1. Rb2CdGeSe4 (space group I-4, No. 82): HSE06 lattice parameter a 7.705 angstrom, lattice parameter c 8.898 angstrom, crystallographic density Dx 4.224 g/cc, average nearest-neighbor distance 2.688 angstrom, smallest first-neighbour distance of cadmium 2.664 angstrom, distance from cadmium to the furthest atom in its first coordination sphere 2.664 angstrom